Sr4Ti3O10 (I4/mmm), In substituting for Sr (9-fold site), 25% In
functional: r2SCAN meta-GGA
remark: doubtful: the result may have an error that comes from the set-up or the analysis
average distance from the dopant site to its 9 nearest neighbors: 2.728 Å

ordered NbSe₄I₀.₅Cl₀.₅ (P1)
functional: rev-vdW-DF2
calculated VBM–CBM gap: 0.18 eV

Ta3Mo8 (C2/m), (001) surface, 11.9 Å film
functional: HSE06 hybrid DFT
remark: doubtful: it includes the strain energy of another functional's geometry
specific surface energy: 3.57 J/m^2

CsReCl6 (R-3), (11-20) surface, 9.3 Å film
functional: r2SCAN meta-GGA
maximum spin magnetic moment on a single atom: 1.346 μB